amorphous SiO₂ with 4.1×10¹⁴ F atoms/cm², etch step (*O)SiF3 + CF3(g) → *OCF3 + SiF3(g) (CF3• breaking the last Si-O back bond, from the O side; once the site has reacted with 1 HF), starting geometry around one Si atom: Si-F bonds of 1.56, 1.56 and 1.57 Å, Si-O bond of 1.60 Å, in a cell of 1.45 nm² | r²SCAN+rVV10 (remark: this method missed its lab check on barriers; one patch of a glass that a learned potential made; one site of one small amorphous model; semilocal DFT tends to lower or remove radicals' barriers; the surface is metastable, as it has a lower form) | reaction barrier with respect to the adsorbed reactant 2.34 eV | transition-state energy relative to the separated reactants 2.11 eV | reverse activation energy from the adsorbed products 0.48 eV